Calculated properties

Calculations on the gas-phase dissociation 1,4-C6H4F2⁺ → C6H4F (SMILES Fc1cc[c]cc1) + F⁺ (parent molecule: 1,4-difluorobenzene) with ωB97M-V//ωB97X-D3(BJ) (remark: not checked against measurements) yield a ΔE of dissociation at 0 K of 14.00 eV.
Calculations on an O atom (neighbours Ga at 1.82 Å (which has 4 O), Ga at 1.84 Å (4 O), In at 2.27 Å (6 O)) in amorphous In-Ga-Zn oxide (In:Ga:Zn = 3:1:2) (defect-free, quenched sample 4) with HSE06 ΔSCF on r2SCAN geometries (remark: not checked against measurements; a learned potential made the glass) yield an O 1s core-level shift (CLS) from the mean O binding energy in the pristine film of 0.56 eV.
With ωB97M-V//ωB97X-D3(BJ), we obtain for gas-phase N⁺ formation via e⁻ + AsN → As + N⁺ + 2e⁻ (parent molecule: arsenic mononitride) a thermodynamic threshold energy at 0 K of 19.18 eV.
Calculations on the reaction ZrF$_3$(NH$_2$)(g) + e⁻ → ZrF$_2$(NH$_2$)⁺(g) + F⁻(g) + e⁻ with PBE0-D3(BJ)//ωB97X-D3(BJ) (remark: not checked against measurements) yield a thermodynamic threshold energy at 0 K of 10.36 eV.
Calculations on gaseous MoI3 (name: molybdenum triiodide) with ωB97X-D3(BJ) yield a centre-to-ligand Mo–I distance of 2.549 Å and an I-Mo-I bond angle of 120 degrees.
Calculations on the reaction [C6H4N3]* + MoO2Cl2 → Cl* + [C6H4N3]MoO2Cl at a full inhibitor layer of benzotriazole (bound by benzotriazole + OH* → C6H4N3* + H2O; 3.6 per nm²) on non-crystalline Al$_2$O$_3$ with 7.2 surface OH groups per square nanometer (slab cell with a surface area of 1.11 nm²) with optB88-vdW//r2SCAN+rVV10 (remark: not checked against measurements; one patch of a glass that a learned potential made; the slab has a lower form) yield an adsorbed-product state energy with respect to the isolated reactants of -0.13 eV and an overall energy change of reaction from isolated reactants to isolated products of 1.00 eV.
With r2SCAN+rVV10, we obtain for the reaction Al* + 3 F* + 3 SiCl4(g) → Al vacancy + AlCl3(g) + 3 SiFCl3(g) at a top Al atom (originally bonded to 5 F) on five-coordinate site of α-AlF$_3$(01-12) (A = 1.92 nm² per surface cell) (remark: this method missed its lab check on which materials etch) a total reaction energy per atom removed of 4.74 eV.
Calculations on cobalt triphosphide skutterudite with rev-vdW-DF2 yield a top of the phonon spectrum, neglecting LO/TO splitting of 466 1/cm, a zero-point energy of 0.060 eV/atom and a phonon entropy at 298 K per mole of formula units of 71.0 J/(mol K).
Calculations on the reaction GeH4(g) → GeH3* + H* (dissociative adsorption) at the two atoms of one dimer (bare Si and bare Si) on clean Si(001)-2×1, strained by +3.0% in its plane (2.51 nm² cell) with HSE06-D3(BJ)//r2SCAN+rVV10 (remark: r2SCAN+rVV10 missed its lab check on barriers) yield an energy barrier measured from the adsorbed state of 0.32 eV, a ΔE$_{TS}$ with reactants at infinite separation as reference of -0.26 eV, a backward reaction barrier of 2.21 eV and an overall energy barrier (largest rise from any state to a later one) of 0.32 eV.
With transition-state theory on HSE06-D3(BJ)//r2SCAN+rVV10, we obtain for the reaction BuNH2 → C4H11N* (in which the surface's N-Si bond parts; BuNH2 = butylamine) on amorphous Si3N4 with 4.3 NH2 and 4.3 NH per nm² (1.16 nm² cell, gas at 10 Pa) (remark: r2SCAN+rVV10 missed its lab check on sticking probabilities; its edge-sharing tetrahedra may be unusually reactive; one patch of a glass that a learned potential made; other bonds change too; the slab has a lower form) a decadic logarithm of the reverse reaction rate constant, k in s⁻¹, at 250 °C of -1.1.
With PBEsol on HSE06 geometries, we obtain for N on O's site next to N on O's site in α-quartz SiO2 (P3221) (charge +1, spin 1/2, about C1 symmetry, nucleus: Si with 3 O at 1.59 to 1.62 Å and 1 N at 1.87 Å, 1.87 Å from the atom with the most spin) (remark: the isotropic part lacks core polarization) an A$_{iso}$(²⁹Si) of 7.96 MHz and an anisotropic ²⁹Si hyperfine constant b (A∥ = a + 2b) of -1.61 MHz.
Calculations on a Ga atom (bonded to 4 O; 3.46 Å from the defect) at an O vacancy (charge +2; the missing O was bonded to 2 Ga and 1 Zn; nearest metals Ga at 2.1 Å, Zn at 2.4 Å, Zn at 3.1 Å, Ga at 3.2 Å and Zn at 3.5 Å) in amorphous phase of In-Ga-Zn-O with 1:1:2 cation stoichiometry with DFT-r2SCAN (remark: not checked against measurements; a learned potential made the glass; without the cell's charged background, about 0.2 eV higher per unit of positive charge; with the core hole its sign may differ) yield a Ga 1s BE shift (initial state only) vs. mean Ga BE of the defect-free film of -0.05 eV and an initial-state ΔBE(Ga 1s) vs. the same atom without the defect of 0.03 eV.
With RPBE on rescaled PBEsol geometries, we obtain for the step along [-12-10] (that of faces tilted towards (0001)) on the (10-11) surface of ruthenium (P6$_3$/mmc) (monolayer-high step on the unreconstructed (10-12) vicinal surface, 6.0 Å wide terraces with closely spaced top two planes, PBEsol minimum-energy edge termination with 7-fold coordinated Ru as its least coordinated atom) (remark: such dipoles came out smaller than the few measured ones) a step-induced dipole moment μ per edge repeat (μ > 0 lowers the work function) of 0.153 D.
Calculations on the H-O pair (interstitial H and interstitial O) in copper dialuminide (I4/mcm) (modelled in a 96-site supercell of the θ phase) with RPBE on rescaled r2SCAN geometries (remark: not checked against measurements; only an order of magnitude, with no vibrational entropy) yield a log₁₀ K$_{eq}$ for the pairing reaction X + Y ⇌ XY at 100 °C (dilute limit, concentrations normalized per host atom) of 1.8 and a log₁₀ K$_{eq}$ for the pairing reaction X + Y ⇌ XY at 400 °C (dilute limit, concentrations normalized per host atom) of 1.5.
With HSE06 on r2SCAN geometries, we obtain for a Zn atom (bonded to 4 O; 3.78 Å from the defect) at interstitial H (charge -1; as H on metal; nearest metals Zn at 1.6 Å, Zn at 1.8 Å, Zn at 3.3 Å, Ga at 3.4 Å and Ga at 3.7 Å) in low-density amorphous InGaZnO$_4$ (5.24 g/cm³) (remark: such values missed their lab check; a learned potential made the glass; usually not the lowest form at this charge) a ⁶⁷Zn quadrupole coupling constant (C_Q) of -29.5 MHz.
With r2SCAN+rVV10, we obtain for Rh6 cluster on Pt(111) (energetically preferred flat adsorption geometry) (remark: its magnetic state differs between methods) a minimum Rh–Rh distance within the cluster of 2.57 Å, a shortest bond length to surface Pt of 2.59 Å, a Q$_{Bader}$ of the cluster of 0.80 e, a Hirshfeld net spin population N↑ − N↓ of the cluster of 8.1 Bohr magnetons and an adhesion energy of the cluster to the support, without cluster relaxation energy (positive = attractive) of 15.82 eV.
With harmonic transition-state theory on RPBE//rev-vdW-DF2, we obtain for the reaction RhCp(CO)2* + H* → Rh(CO)2* + CpH* on Rh(111) precovered with 12.7 H per nm² (lateral cell area: 1.57 nm²) (remark: the barrier may be too high, as the path starts above the reactants' lowest state; no saddle was found on the path; may be too fast, as any rise to the separated fragments isn't counted) a log10 k$_{fwd}$ (s⁻¹ per site, unit coverages) at 200 °C of -6.2, a log10 k$_{fwd}$ (s⁻¹ per site, unit coverages) at 300 °C of -2.4 and a log10 k$_{fwd}$ (s⁻¹ per site, unit coverages) at 400 °C of 0.3.
With DFT-HSE06, we obtain for the B$_{\mathrm{Ga}}$ defect in corundum-type gallium(III) oxide (remark: this charge state isn't settled) a nearest-neighbour B–O distance, charge state +4 of 1.39 Å, an off-center displacement of B (charge state +4) of 0.97 Å, a nearest-neighbour B–O distance, charge state +3 of 1.42 Å, an off-center displacement of B (charge state +3) of 0.87 Å, a nearest-neighbour B–O distance, charge state 0 of 1.41 Å and an off-center displacement of B (charge state 0) of 0.81 Å.
Calculations on a C atom (bonded to H, 2 C and La; one of 15 alike) of gaseous tris(cyclopentadienyl)lanthanum (LaCp3) (isolated molecular species) with r2SCAN ΔSCF on r2SCAN+rVV10 geometries (remark: its lab check passed, but lacked some of these elements) yield a C 1s core ionization energy (vacuum-level reference, calibrated using one measured peak) of 289.61 eV, a ΔBE(C 1s) vs. gas-phase CH$_4$ (reference C bonded to 4 H) of -1.23 eV, an initial-state contribution to the C 1s core-level shift relative to C bonded to 4 H in gas-phase CH$_4$ of 0.46 eV and a screening term in ΔE$_B$(C 1s) relative to C bound to 4 H in CH$_4$(g) of -1.69 eV.
Calculations on the reaction CoCp(CO)* → Co(CO)* + (Cp)* on Co(0001) with rev-vdW-DF2 (remark: the saddle has no imaginary mode on a rigid slab; the barrier may be far too high, as the path may not begin at the reactant's lowest pose) yield a length of the breaking Co-C bond in the transition state of 3.41 Å, a net atomic Bader charges summed over the adsorbate in the transition state of -0.87 e and a ΔZPE‡ (forward) of -0.13 eV.
With harmonic transition-state theory on r2SCAN+rVV10//rev-vdW-DF2, we obtain for Ti(CH$_2$)Cl$_3$* → TiCl$_3$* + CH$_2$* on N/Ti-terminated TiN(100) (remark: the same calculation in rev-vdW-DF2 missed its lab check on barriers; an earlier saddle may be higher) a log10(k$_f$/s⁻¹) at 200 °C of -11.1, a log10(k$_f$/s⁻¹) at 300 °C of -6.9, a log10(k$_f$/s⁻¹) at 400 °C of -3.9 and a log10 of the site-normalized backward rate constant in s⁻¹ at unit coverages, 300 °C of 7.2.
With HSE06 ΔSCF on r2SCAN+rVV10 geometries, we obtain for a surface Hf atom (bonded to 6 O, and to Si of the adsorbate; 1.3 Å below the adsorbate-free surface's top heavy atom) beside reacted Si2H6 (split into SiH3 (on O) and SiH3 (on Hf)) on pristine monoclinic HfO$_2$(-111) (adsorbed at a surface density of 0.76 × 10¹⁴ per cm²) (remark: its lab check passed, but had no case like this; other products may be lower; less sure for a transition metal in a compound) a hafnium 4f7/2 core-electron binding energy shift (ΔCEBE) from the same level in the substrate of -0.27 eV.
With r2SCAN+rVV10, we obtain for SiMe3(OEt) adsorbed on bare Cu(111) (molecular adsorbate, areal density 0.67 nm⁻²) an adsorbate net charge from Bader analysis of -0.04 e and an adsorbate-induced work-function shift, Δφ of -0.81 eV.
Calculations on TiI4 adsorbed on hydroxylated m-ZrO2(-111), 4.5 bridging OH nm⁻² (coverage 0.75 per nm², intact) with r2SCAN+rVV10 (remark: a bond of the surface opens) yield an adsorbate net charge from Bader analysis of -0.16 e and a vacuum level shift upon adsorption of 1.28 eV.